| compound | space group | case | functional | CBM depth below vacuum [eV] |
|---|---|---|---|---|
| (010)-oriented orthorhombic BeS2Zn surface | No. 31 | 21.7 Å film | GGA-PBEsol | 3.31 |
| (11-20)-oriented trigonal Ba2HN surface | No. 164 | 3.9 Å film | r²SCAN | 0.85 |